Calculated properties

With v2-sregTM, we obtain for perovskite YScO3 (uniaxially strained by +1.5% along [100]) a strong-absorption onset (α = 10 μm⁻¹) of 5.002 eV, a R(589 nm) of 14.16 %, a refractive index at 589 nm of 2.207, an extinction coefficient k at 589 nm of 0.000, a refractive index at 193 nm of 2.603 and an extinction coefficient k at 193 nm of 1.228.
With MACE-MPA-0 (machine-learned potential), we obtain for Pb4HgS4Te [I4/m] a bulk modulus K of 15 GPa.